Crystal  System  Theory  Remark  Log10 of the uptake rate on bare SiGe over that on SiO2 (400 °C)  Log10 of the uptake rate on bare SiGe over that on SiO2 (500 °C)
bare Si0.5Ge0.5(100), with buckled dimers (p(2×2)) versus amorphous SiO2 with 4.1 OH per nm²  initial uptake of SiHCl3 with no inhibitor, precursor pressure of 10 Pa  transition-state theory on optB88-vdW//r2SCAN+rVV10 (no better than guessing on published processes)  r2SCAN+rVV10 missed its lab check on sticking probabilities; first steps on ideal surfaces, not a film's selectivity; one patch of a glass that a learned potential made; the slab has a lower form; this approach missed its lab check on selectivity  3.0  2.5